Calculated properties

Formula, Symmetry, Case, Method, Remark, Result
rhombohedral beryllium monosulfide (BeS), R3m, T = 300 K, r²SCAN, -, lattice component of thermal conductivity (κl) 120 W/mK; isotopically pure κph 130 W/mK; lattice thermal conductivity at a grain size of 100 nm 45 W/mK; thermal diffusivity due to phonons 57 mm²/s; CV 2.08 MJ/(m³ K); mode-heat-capacity-weighted average anharmonic linewidth as a percentage of frequency 0.31
orthorhombic silicon(IV) sulfide, Ibam, T = 600 K, r²SCAN+rVV10, -, lattice thermal conductivity κl in the c direction 15 W/mK
orthorhombic Ru4Si3, Pnma, T = 600 K, r²SCAN, "metallic, and in good metals electrons carry most of the heat; the lattice part leaves out scattering by electrons, so may be too high", a-axis phonon thermal conductivity κph 2.0 W/mK; phonon thermal conductivity along b 2.2 W/mK; lattice thermal conductivity κl in the c direction 1.8 W/mK
cubic CeOs4P12, Im-3, T = 600 K, r²SCAN, -, lattice component of thermal conductivity (κl) 8.7 W/mK; isotopically pure κph 8.7 W/mK; lattice thermal conductivity at a grain size of 100 nm 4.9 W/mK; thermal diffusivity due to phonons 3.4 mm²/s; CV 2.54 MJ/(m³ K); mode-heat-capacity-weighted average anharmonic linewidth as a percentage of frequency 0.85
orthorhombic Tb2GeB2O8, Pbcn, T = 300 K, r²SCAN, -, a-axis phonon thermal conductivity κph 7.0 W/mK; phonon thermal conductivity along b 6.7 W/mK; lattice thermal conductivity κl in the c direction 4.3 W/mK
monoclinic AuGeP, C2, T = 600 K, r²SCAN, -, lattice component of thermal conductivity (κl) 12 W/mK; isotopically pure κph 12 W/mK; lattice thermal conductivity at a grain size of 100 nm 5.8 W/mK; thermal diffusivity due to phonons 5.8 mm²/s; CV 2.01 MJ/(m³ K); mode-heat-capacity-weighted average anharmonic linewidth as a percentage of frequency 1.5
orthorhombic Mn2O3F, Amm2, T = 600 K, r²SCAN+U, -, a-axis phonon thermal conductivity κph 18 W/mK; phonon thermal conductivity along b 12 W/mK; lattice thermal conductivity κl in the c direction 2.9 W/mK
trigonal Mg4Sb2O9, P-3c1, T = 600 K, r²SCAN, -, a-axis phonon thermal conductivity κph 5.1 W/mK; phonon thermal conductivity along b 5.1 W/mK; lattice thermal conductivity κl in the c direction 5.2 W/mK